DFT results

## Pb₂Cd₂SnSe₅ (#12), neutral antisite Sn on the Se sublattice (SnSe) (next to 6 Pb), 30-atom supercell
PBEsol results
remark: doubtful: the moment doesn't fit the electron count, so bands are partly filled on this k-mesh
total magnetization of the cell: 0.715 Bohr magnetons
largest single-site spin moment (m_max): 0.068 Bohr magnetons

## zinc-blende GaSb (F-43m), neutral H interstitial, 32-atom cell
AM05 results
remark: doubtful
total magnetization of the cell: 0.001 Bohr magnetons
largest single-site spin moment (m_max): 0.000 Bohr magnetons

## MgCdSe₂ (#115), substitutional As on the Se site (AsSe), 1 out of 16
rMS-RPBEl results
total magnetization of the cell: 0.999 Bohr magnetons
largest single-site spin moment (m_max): 0.253 Bohr magnetons

## CuInAl4O8 (F-43m), neutral F interstitial, 28-atom cell
r2SCAN results
total magnetization of the cell: 1 Bohr magnetons
largest single-site spin moment (m_max): 0.568 Bohr magnetons

## zinc gallate spinel, substitutional Ir on the Zn site (IrZn), 1 out of 4
BEEF-vdW results
total magnetization of the cell: 3 Bohr magnetons
largest single-site spin moment (m_max): 2.162 Bohr magnetons

## Sc₂MnNiO₆ (#14), neutral Ni-site vacancy (VNi), 40-atom supercell
PBEsol results
remark: not the ground state
total magnetization of the cell: 16 Bohr magnetons
largest single-site spin moment (m_max): 2.587 Bohr magnetons

## Ba₃Fe₂O₅Te (#123), substitutional P on the O site (PO) (site 2 of 2), 1 out of 15
r²SCAN+rVV10 results
remark: not the ground state
total magnetization of the cell: 28.45 Bohr magnetons
largest single-site spin moment (m_max): 3.884 Bohr magnetons

## α-PbO2-type tin dioxide, substitutional Na on the Sn site (NaSn), 1 out of 8
r²SCAN+D3(BJ)-ATM results
total magnetization of the cell: 3 Bohr magnetons
largest single-site spin moment (m_max): 0.694 Bohr magnetons

## Cd₂HgZn₃S₆ (#156), substitutional As on the S site (AsS) (next to 1 Hg and 3 Zn), 1 out of 18
r2SCAN results
remark: doubtful: the moment doesn't fit the electron count, so bands are partly filled on this k-mesh
total magnetization of the cell: 0.556 Bohr magnetons
largest single-site spin moment (m_max): 0.122 Bohr magnetons

## In3NP2 (I-4m2), Fe substituting for In (next to 2 N and 2 P), 1 in 15
r2SCAN results
total magnetization of the cell: 4.999 Bohr magnetons
largest single-site spin moment (m_max): 3.582 Bohr magnetons

## InGa3Al2As6 (P1), neutral As vacancy (site 6 of 6), 24-atom cell
LDA results
remark: doubtful
total magnetization of the cell: 0.000 Bohr magnetons
largest single-site spin moment (m_max): 0.000 Bohr magnetons

## P₄N₃Cl₁₁ (#146), substitutional S on the N site (SN), 1 out of 6
PBEsol results
total magnetization of the cell: 1 Bohr magnetons
largest single-site spin moment (m_max): 0.203 Bohr magnetons

## SrO2 (Cmcm), Lu substituting for Sr, 1 in 12
optB88-vdW results
total magnetization of the cell: 1 Bohr magnetons
largest single-site spin moment (m_max): 0.401 Bohr magnetons

## orthorhombic perovskite calcium zirconate, substitutional Cd on the Zr site (CdZr), 1 out of 8
r²SCAN+D3(BJ) results
total magnetization of the cell: 2 Bohr magnetons
largest single-site spin moment (m_max): 0.260 Bohr magnetons

## Sc₂Bi₃SbTe₉ (#8), substitutional Zr on the Bi site (ZrBi) (site 1 of 3), doped with 16.7% zirconium
rVV10 results
total magnetization of the cell: 1 Bohr magnetons
largest single-site spin moment (m_max): 0.459 Bohr magnetons

## Cu₂ZnSiS₂Se₂ (#5), substitutional I on the S site (IS), 1 out of 8
r2SCAN results
total magnetization of the cell: 1 Bohr magnetons
largest single-site spin moment (m_max): 0.246 Bohr magnetons

## mullite-type Bi₂Al₄O₉, substitutional P on the O site (PO) (site 2 of 4), 1 out of 18
r²SCAN+D3(BJ) results
total magnetization of the cell: 1 Bohr magnetons
largest single-site spin moment (m_max): 0.444 Bohr magnetons

## CsLiCl2 (P4/nmm), Se substituting for Cl (6-fold site), 1 in 16
PBEsol results
total magnetization of the cell: 1 Bohr magnetons
largest single-site spin moment (m_max): 0.564 Bohr magnetons

## Tl₆SI₄ (#128), substitutional Te on the I site (TeI), 1 out of 16
CAM-B3LYP results
total magnetization of the cell: 1 Bohr magnetons
largest single-site spin moment (m_max): 0.510 Bohr magnetons

## SnGeSi₂Se₈ (#5), neutral Sn-site vacancy (VSn), 48-atom supercell
r²SCAN+D3(BJ)-ATM results
total magnetization of the cell: 2 Bohr magnetons
largest single-site spin moment (m_max): 0.371 Bohr magnetons

## clinoenstatite-type magnesium metagermanate, substitutional B on the Ge site (BGe), 1 out of 8
PBEsol+D3 results
total magnetization of the cell: 1 Bohr magnetons
largest single-site spin moment (m_max): 0.666 Bohr magnetons

## Cs3ClBr2 (P-3m1), neutral Cs vacancy (next to 3 Br and 3 Cl), 24-atom cell
SOGGA results
total magnetization of the cell: 0.999 Bohr magnetons
largest single-site spin moment (m_max): 0.118 Bohr magnetons

## Ba2WO5 (Pnma), Sb substituting for W, 1 in 4
LDA results
total magnetization of the cell: 1.003 Bohr magnetons
largest single-site spin moment (m_max): 0.167 Bohr magnetons

## RbAlS₂ (#5), substitutional Zn on the Al site (ZnAl) (site 1 of 2), doped with 25% zinc
r2SCAN results
total magnetization of the cell: 1 Bohr magnetons
largest single-site spin moment (m_max): 0.123 Bohr magnetons

## Ba3NiSb2O9 (P-3m1), Bi substituting for Sb, 1 in 4
r²SCAN+rVV10 results
total magnetization of the cell: 2 Bohr magnetons
largest single-site spin moment (m_max): 1.707 Bohr magnetons

## Ba₂AgSbO₆ (#87), neutral Sb-site vacancy (VSb), 50-atom supercell
LDA results
total magnetization of the cell: 3 Bohr magnetons
largest single-site spin moment (m_max): 0.482 Bohr magnetons

## ScInMn₂O₆ (#146), substitutional Ga on the In site (GaIn), 1 out of 4
WC results
total magnetization of the cell: 32 Bohr magnetons
largest single-site spin moment (m_max): 4.103 Bohr magnetons

## CrPtPd₆ (#123), neutral antisite Pt on the Pd sublattice (PtPd) (site 1 of 2), 32-atom supercell
r2SCAN results
remark: doubtful
total magnetization of the cell: 7.624 Bohr magnetons

## Ti₂VO₆ (#136), neutral vanadium-site vacancy (v(V)), 36-atom supercell
LDA results
remark: doubtful
total magnetization of the cell: 0.000 Bohr magnetons
largest single-site spin moment (m_max): 0.000 Bohr magnetons

## Ba3LaFe2O9 (P-3m1), neutral Ba vacancy (9-fold site), 30-atom cell
HISS results
total magnetization of the cell: 12 Bohr magnetons
largest single-site spin moment (m_max): 3.157 Bohr magnetons

## SiC2N4 (Pn-3m), Ge substituting for N, 1 in 16
DSH results
total magnetization of the cell: 1 Bohr magnetons
largest single-site spin moment (m_max): 0.111 Bohr magnetons

## monazite-type bismuth phosphate (#14), substitutional Ge on the P site (GeP), 1 out of 4
r2SCAN results
total magnetization of the cell: 0.990 Bohr magnetons
largest single-site spin moment (m_max): 0.172 Bohr magnetons